First-principles data

vdW-DF2 run on Ni₂CoCuIn₂ intermetallic (P3m1, no. 156), on the lattice of Ni2AgCuIn2 finished: density of states within about 0.2 eV of the Fermi level = 0.691 states/eV per atom, spin polarisation near the Fermi level = -14.46 %, largest spin moment on one atom = 0.763 μB
DFT-r2SCAN run on CdCrIO₆ (P-31c, no. 163), no spin (remark: doubtful) finished: energy relative to the ferromagnetic start = 2022 meV per Cr atom
DFT-PBEsol run on Nb3Cu (Cmmm) finished: volume = 16.1 Å³/atom
DFT-HSE06 run on ZrFeSi (zirconium iron silicide) (P4/nmm, no. 129) finished: calculated band gap = 0.00 eV
r²SCAN+rVV10 run on MgNi₂Al intermetallic (P4/mmm, no. 123) finished: density of states within about 0.2 eV of the Fermi level = 0.501 states/eV per atom, mean Fermi velocity = 4.844 10⁵ m/s
DFT-r2SCAN run on TiIrCo₄ intermetallic (F-43m, no. 216) (remark: doubtful) finished: density of states within about 0.2 eV of the Fermi level = 0.743 states/eV per atom, spin polarisation near the Fermi level = -29.88 %, largest spin moment on one atom = 1.915 μB
DFT-HSE06 run on AgAu intermetallic (R-3m, no. 166) finished: calculated band gap = 0.00 eV
DFT-PBEsol run on In₅N₂Sb₃ (Imm2, no. 44), -1.6% uniaxial strain along [010] finished: volume = 22.9 Å³/atom
r²SCAN+rVV10 run on PbHgSe2 (Amm2) finished: formation energy = -0.28 eV/atom
PET-OMat-S (machine-learned potential) run on CdAg₄As₂ (cadmium silver arsenide) (R-3m, no. 166) finished: formation energy = 0.09 eV/atom
PBEsol+SOC run on Y2PdMn3Sn4 (P-4m2) finished: density of states within about 0.2 eV of the Fermi level = 0.868 states/eV per atom, largest spin moment on one atom = 3.683 μB, largest orbital moment on one atom, in size = 0.036 μB
DFT-PBEsol run on UPt4Cd (F-43m) (remark: not the ground state; without LO-TO splitting) finished: highest zone-center phonon frequency = 261 cm-1
DFT-r2SCAN run on ZrPd₆Bi intermetallic (P4/mmm, no. 123) finished: volume = 16.7 Å³/atom
MS-B86bl run on FeMoF₆ (iron molybdenum fluoride) (R-3, no. 148), on the lattice of CuMoF6 finished: density of states within about 0.2 eV of the Fermi level = 1.125 states/eV per atom, spin polarisation near the Fermi level = 38.77 %, largest spin moment on one atom = 3.928 μB
DFT-HSE06 run on CsMg3CdSb3 (Pmm2) finished: calculated band gap = 1.20 eV
DFT-PBEsol run on TiNiGe (P-6m2), on the lattice of TiIrGe finished: bulk modulus = 108 GPa